According to PW91, the (100) surface of Au₃CuSn₄ in C2/m (16.5 Å thick layer) has an electron work function of 4.2 eV. At the DFT-LDA level, the (0001) surface of Cu₃Sn in P6₃/mmc (8.4 Å thick layer) (remark: doubtful: the k-mesh, or the interpolation on it, may be too coarse) shows an electron work function of 4.8 eV. According to DFT (PBEsol), a freestanding sheet of Zr₂Ti₂Te₃Se₅ has an electron work function of 5.1 eV. Experimentally, VO2 (P21/c) has a work function of 4.81 eV. According to DFT (PBE), the (001) surface of rutile VO2 in P42/mnm (5.7 Å film) has an electron work function of 4.9 eV. According to DFT (PBE), the (001) surface of Ru2GaBi in P21 (15.2 Å film) has an electron work function of 4.0 eV. At the r2SCAN meta-GGA level, the (100) surface of CoAuSi₂ in Pmn2₁ (3.5 Å thick layer) shows an electron work function of 4.8 eV. According to r2SCAN+rVV10, a freestanding sheet of TaSn₂S₅Se in Cm (number of layers: 2) (remark: doubtful) has an electron work function of 5.9 eV. At the DFT (PBEsol) level, the (100) surface of PtPdSi in I-4m2 (12.1 Å thick layer) shows an electron work function of 5.1 eV. At the DFT (PBE) level, the (10-10) surface of AlCu in R-3m (6.4 Å thick layer) shows an electron work function of 4.3 eV. At the DFT (PBE) level, a (010)-cut slab of PbBi (~13 Å thick, indexed on the ordered crystal's axes, outermost Pb replaced by In) shows an electron work function of 4.0 eV. According to DFT (PBE), the (100) surface of RhAuPb₄ in I422 (14.2 Å thick layer) has an electron work function of 3.7 eV. At the RPBE level, the (100) surface of Ti₄CS in I-4m2 (4.5 Å thick layer) shows an electron work function of 3.2 eV. At the DFT (PBEsol) level, the (100) surface of BiAs in C2/m (10.8 Å thick layer) shows an electron work function of 4.3 eV. At the DFT-LDA level, the (111) surface of AuSn₂ in Fm-3m (11.6 Å thick layer) shows an electron work function of 4.3 eV. At the r2SCAN meta-GGA level, the (110) surface of Ni₂GeSi in Pmm2 (6.9 Å thick layer) shows an electron work function of 4.8 eV. According to DFT-LDA, the (11-20) surface of PbGe2C in P-6m2 (9.8 Å film) has an electron work function of 4.2 eV. At the DFT (PBEsol) level, the (11-20) surface of CoCu in P-6m2 (7.4 Å thick layer) shows an electron work function of 4.5 eV. Experiment gives In (I4/mmm) a work function of 4.09 eV (polycrystal, photoelectric effect). At the DFT-LDA level, the (0001) surface of In in P6₃/mmc (5.4 Å thick layer) shows an electron work function of 4.3 eV. According to r2SCAN meta-GGA, a (001)-cut slab of VB (~9 Å thick, outermost V replaced by W) has an electron work function of 4.3 eV. According to DFT-LDA, the (11-20) surface of InGaP₂ in R-3m (5.6 Å thick layer) has an electron work function of 4.9 eV. At the PBE+D3(BJ) level, a freestanding sheet of TiVTe₄ in P2/m (number of layers: 2) shows an electron work function of 4.8 eV. Experimentally, Tc (P63/mmc) has a work function of 4.88 eV (polycrystal). At the PBE+rVV10L level, the (001) surface of Tc in Fm-3m (3.9 Å thick layer) shows an electron work function of 4.3 eV. According to DFT (PBEsol), the (110) surface of Ni3Sn2Bi2 in C2/m (3.9 Å film) has an electron work function of 4.1 eV. According to DFT (PBEsol), the (100) surface of AuCuAl2 in P21/m (12.4 Å film) has an electron work function of 4.5 eV.